TM run on InAl3SbAs3 [P3m1], -2% biaxial strain in the (0001) plane finished: m_e* = 0.11 mₑ